{"formula": "gallium and scandium co-doped monoclinic ZrO2 (P21/c) on 3.12% and 3.12% of cation sites respectively, with 1.56% of O sites vacant for charge compensation", "case": "fully relaxed, single Zr30GaScO63 SQS", "xc": "PBEsol", "remark": "not checked against measurements", "average high-frequency dielectric constant ε∞": 5.25}
{"formula": "tetragonal (P42/nmc) phase of HfO2 doped with Al on 12.5% of cation sites, with 3.12% of the O sites vacant for charge compensation", "case": "Hf28Al4O62 SQS supercell, one configuration, matched to the polar phase's (001) plane at +2% biaxial strain, own lowest-energy orientation", "xc": "LDA", "remark": "not checked against measurements; the tetragonal cell is distorted, and is tetragonal only on average", "average high-frequency dielectric constant ε∞": 4.83}
{"formula": "tetragonal (P42/nmc) phase of Hf0.25Zr0.75O2 doped with Y on 12.5% of cation sites, with 3.12% of the O sites vacant for charge compensation", "case": "fully relaxed, single Zr21Hf7Y4O62 SQS", "xc": "PBEsol", "remark": "not checked against measurements; the tetragonal cell is distorted, and is tetragonal only on average", "average high-frequency dielectric constant ε∞": 5.30}
{"formula": "tetragonal (P42/nmc) phase of ZrO2 doped with Sm on 6.25% of cation sites, with 1.56% of the O sites vacant for charge compensation", "case": "fully relaxed, single Zr30Sm2O63 SQS", "xc": "r2SCAN+rVV10", "remark": "not checked against measurements", "average high-frequency dielectric constant ε∞": 5.06}
{"formula": "tetragonal (P42/nmc) phase of HfO2 doped with In on 18.8% of cation sites, with 4.69% of the O sites vacant for charge compensation", "case": "fully relaxed, single Hf26In6O61 SQS", "xc": "r2SCAN", "remark": "not checked against measurements; the tetragonal cell is distorted, and is tetragonal only on average", "average high-frequency dielectric constant ε∞": 4.64}
{"formula": "Pca2₁ HfO2 with Al on 6.25% and Ta on 6.25% of the cation sites", "case": "fully relaxed, single Hf28Al2Ta2O64 SQS", "xc": "LDA", "remark": "not checked against measurements", "average high-frequency dielectric constant ε∞": 5.15}
{"formula": "tetragonal (P42/nmc) ZrO2 with Al on 12.5% of the cation sites and compensating vacancies on 3.12% of the O sites", "case": "stress-free, one quasi-random Zr28Al4O62 cell", "xc": "LDA", "remark": "not checked against measurements; the tetragonal cell is distorted, and is tetragonal only on average", "average high-frequency dielectric constant ε∞": 5.24}
{"formula": "(Si, Ti) co-doped monoclinic HfO2 (P21/c) with 3.12% Si and 3.12% Ti on the cation sites", "case": "fully relaxed, single Hf30SiTiO64 SQS", "xc": "LDA", "remark": "not checked against measurements", "average high-frequency dielectric constant ε∞": 5.02}
{"formula": "tetragonal ZrO2:Ce (P42/nmc, Ce at 37.5% of cations)", "case": "fully relaxed, single Zr20Ce12O64 SQS", "xc": "LDA", "remark": "not checked against measurements", "average high-frequency dielectric constant ε∞": 6.51}
{"formula": "Pca2₁ Hf0.5Zr0.5O2 with 9.38% Ba on cation sites, compensated by vacancies on 4.69% of O sites", "case": "fully relaxed, single Zr15Hf14Ba3O61 SQS", "xc": "r2SCAN+rVV10", "remark": "not checked against measurements; a more distorted form of the stress-free polar phase is lower", "average high-frequency dielectric constant ε∞": 4.79}
{"formula": "Pca2₁ ZrO2 with 3.12% Ca on cation sites, compensated by vacancies on 1.56% of O sites", "case": "fully relaxed, single Zr31CaO63 SQS", "xc": "LDA", "remark": "not checked against measurements", "average high-frequency dielectric constant ε∞": 5.42}
{"formula": "polar orthorhombic Hf0.5Zr0.5O2 (No. 29) with 3.12% of the anions replaced by N and 1.56% of the O sites vacant to balance charge", "case": "fully relaxed, single Hf16Zr16O61N2 SQS", "xc": "r2SCAN+rVV10", "remark": "not checked against measurements", "average high-frequency dielectric constant ε∞": 4.97}